[HSE] MgTi2Pt2 [P4/mbm], (100) face, d_slab = 3.8 Å (remark: doubtful: it includes the strain energy of another functional's geometry): surface energy per unit area = 2.0 J m⁻²